DFT results

When a complex of Cu in an interstitial position and a substitutional Sn impurity at the Hf site in monoclinic HfO₂ (#14) (charge 0, spin 1/2, about C1 symmetry, nucleus: Sn with 5 O at 2.03 to 2.21 Å and 1 Cu at 2.45 Å, part of the defect and with the most spin) is calculated with r2SCAN on HSE06 geometries (remark: this charge is never the stable one), the Voronoi spin population of the atom is 0.333 electrons.